Calculated properties

When a Pb atom occupying a Mg lattice site in MgO (uncharged) is calculated with HSE06 hybrid DFT, the interatomic separation r(Pb-O) for the 6 O atoms closest to Pb is 2.30 Å and the radial force constant k$_{r}$ between Pb and each of its 6 nearest O neighbours is 5.6 eV/Å².